According to CCSD(T)//ωB97X-D3(BJ), the CCl + O channel of gas-phase ClCO dissociation (remark: not checked against measurements) has a bond dissociation energy at 0 K of 7.14 eV. At the ωB97M-V//ωB97X-D3(BJ) level, the gas-phase dissociation BMe(NMe3) → B(NMe3) + CH3 (remark: not checked against measurements) shows a bond dissociation energy at 0 K of 3.65 eV. At the PBE0-D3(BJ)//ωB97X-D3(BJ) level, the WO2 + O channel of gas-phase WO3 dissociation (remark: not checked against measurements) shows a bond dissociation energy at 0 K of 6.08 eV. At the r2SCAN-D4//ωB97X-D3(BJ) level, the gas-phase dissociation Mo(vinyl)F5 → MoF5 + C2H3 (remark: not checked against measurements) shows a bond dissociation energy at 0 K of 1.59 eV. At the B2GP-PLYP-D3(BJ)//ωB97X-D3(BJ) level, the Ni + NH3 dissociation channel of the isolated Ni(NH3) molecule (remark: not checked against measurements; a ground state's spin is unsure) shows a bond dissociation energy at 0 K of 0.66 eV. At the r2SCAN-D4//ωB97X-D3(BJ) level, gas-phase MoF5(NH2) fragmentation yielding MoF5 and NH2 (remark: not checked against measurements) shows a bond dissociation energy at 0 K of 2.42 eV. At the r2SCAN-D4//ωB97X-D3(BJ) level, the SnH(AsH3) + H channel of gas-phase SnH2(AsH3) dissociation (remark: not checked against measurements) shows a bond dissociation energy at 0 K of 2.59 eV. According to r2SCAN-D4//ωB97X-D3(BJ), the gas-phase dissociation Co(tBu-dad) → Co + tBu-dad (tBu-dad: 1,4-di-tert-butyl-1,4-diazabutadiene) (remark: not checked against measurements; a ground state's spin is unsure) has a bond dissociation energy at 0 K of 2.35 eV.